DFT results

crystal; space group; case; method; remark; result
tetragonal Fe2 Si2 U1; #139; biaxial ε∥ = +2.25%, (001) plane; SevenNet-l3i5 (machine-learned potential); -; lowest optical-branch frequency at the BZ center (negative for an imaginary mode) 92.96 cm-1
orthorhombic C2 Hf7 N2 Ti1; #25; -; MACE-MPA-0 (machine-learned potential); -; lowest optical-branch frequency at the BZ center (negative for an imaginary mode) 29.83 cm-1
monoclinic Al2 As6 Ga1 In3; #8; -; DFT (PBEsol); -; "lowest optical-branch frequency at the BZ center (negative for an imaginary mode) 44.01 cm-1; threshold energy for strong absorption (10 per micrometer) 1.756 eV; reflectivity R(λ = 589 nm) 42.61 %; index of refraction at 589 nm 4.343; k (589 nm) 1.312; index of refraction at 193 nm 0.995"
Fe5WSi4; P4/mmm; -; DFT (PBEsol); -; lowest optical-branch frequency at the BZ center (negative for an imaginary mode) 80.04 cm-1
monoclinic C5H13Cl3N2Mn; #4; -; SevenNet-0+D3(BJ) (machine-learned potential); -; lowest optical-branch frequency at the BZ center (negative for an imaginary mode) 27.45 cm-1
triclinic C6H6AlIO2; #2; -; rVV10; -; lowest optical-branch frequency at the BZ center (negative for an imaginary mode) 42.41 cm-1
tetragonal Pd3 Sc1 Zn2; #123; -; PET-OMat-S (machine-learned potential); -; lowest optical-branch frequency at the BZ center (negative for an imaginary mode) 83.30 cm-1
tetragonal Al1 As2 Ga1 Pt10; #139; -; DFT (PBEsol); -; lowest optical-branch frequency at the BZ center (negative for an imaginary mode) 19.89 cm-1
CuAlTe2; Pmn21; -; SevenNet-0 (machine-learned potential); -; lowest optical-branch frequency at the BZ center (negative for an imaginary mode) 42.88 cm-1
hexagonal C1 Ga1 Mn1 Nb1; #187; -; MACE-MPA-0 (machine-learned potential); -; lowest optical-branch frequency at the BZ center (negative for an imaginary mode) 78.89 cm-1
orthorhombic Br1 I3 K2 Pt1; #38; -; r2SCAN meta-GGA; -; lowest optical-branch frequency at the BZ center (negative for an imaginary mode) 32.13 cm-1
monoclinic Cd1 Sn1 Te4 Zn2; #12; -; MACE-MPA-0 (machine-learned potential); -; lowest optical-branch frequency at the BZ center (negative for an imaginary mode) 26.84 cm-1
cubic In6 Zr1; #225; -; DFT (PBEsol); -; lowest optical-branch frequency at the BZ center (negative for an imaginary mode) 16.20 cm-1
tetragonal Na6 Nb1 P1 S8; #115; -; SevenNet-l3i5 (machine-learned potential); -; lowest optical-branch frequency at the BZ center (negative for an imaginary mode) 19.30 cm-1
monoclinic C2H4N2S2; #14; under 3 GPa pressure; HSE06+D3(BJ); -; lowest optical-branch frequency at the BZ center (negative for an imaginary mode) 83.05 cm-1
SnMgSSe; -; sheet, +2.25% biaxial strain in its plane; DFT (PBEsol); -; lowest optical-branch frequency at the BZ center (negative for an imaginary mode) 30.82 cm-1
tetragonal Cu3 Fe7 Ni2 Pd2; #99; -; SevenNet-0 (machine-learned potential); -; lowest optical-branch frequency at the BZ center (negative for an imaginary mode) 32.32 cm-1
tetragonal Co1 Si2 Ti1 Zr1; #119; -; SevenNet-l3i5 (machine-learned potential); -; lowest optical-branch frequency at the BZ center (negative for an imaginary mode) 113.3 cm-1
hexagonal Au5 Mo1; #189; -; SevenNet-l3i5 (machine-learned potential); -; lowest optical-branch frequency at the BZ center (negative for an imaginary mode) 41.75 cm-1
hexagonal Sn1 U1; #194; -; MACE-MPA-0 (machine-learned potential); -; lowest optical-branch frequency at the BZ center (negative for an imaginary mode) 92.54 cm-1
ZrTiCo2; Fm-3m; -; EAM (force field); -; lowest optical-branch frequency at the BZ center (negative for an imaginary mode) 183.4 cm-1
trigonal N3 Nb1 Ti1 V1; #156; -; MACE-MPA-0 (machine-learned potential); -; lowest optical-branch frequency at the BZ center (negative for an imaginary mode) 121.1 cm-1
rhombohedral Ag1 O3 Rb1 Sn2; #166; -; MACE-MPA-0 (machine-learned potential); -; lowest optical-branch frequency at the BZ center (negative for an imaginary mode) -161.1 cm-1
tetragonal Au5 Co4 In1; #123; -; r2SCAN meta-GGA; doubtful: it relaxed to a cell whose proportions differ from the given one's by over 8%; lowest optical-branch frequency at the BZ center (negative for an imaginary mode) 17.61 cm-1
CoZrO3; R-3; -; rigid-ion Morse (force field); -; lowest optical-branch frequency at the BZ center (negative for an imaginary mode) 136.3 cm-1
triclinic H1 P1 Rb1; #1; -; DFT (PBEsol); -; lowest optical-branch frequency at the BZ center (negative for an imaginary mode) 64.55 cm-1
hexagonal Mn1 N2 W1; #194; -; r2SCAN meta-GGA; doubtful; lowest optical-branch frequency at the BZ center (negative for an imaginary mode) 50.36 cm-1
tetragonal Mn1 Ni2 Ta1; #139; -; PET-OMat-S (machine-learned potential); -; lowest optical-branch frequency at the BZ center (negative for an imaginary mode) 166.0 cm-1
monoclinic Hg2 Pb3 S2 Te3; #8; -; PET-OMAD-S (machine-learned potential); -; lowest optical-branch frequency at the BZ center (negative for an imaginary mode) -39.63 cm-1
tetragonal carbon bisulfide (CS2); #136; under 2 GPa pressure; r2SCAN+rVV10; -; lowest optical-branch frequency at the BZ center (negative for an imaginary mode) 81.54 cm-1
cubic Mn8 Ta3 Ti1 W4; #221; -; PET-OMat-S (machine-learned potential); -; lowest optical-branch frequency at the BZ center (negative for an imaginary mode) 101.2 cm-1
tetragonal Au3 Co1 Zr2; #99; -; MACE-MPA-0 (machine-learned potential); -; lowest optical-branch frequency at the BZ center (negative for an imaginary mode) 60.20 cm-1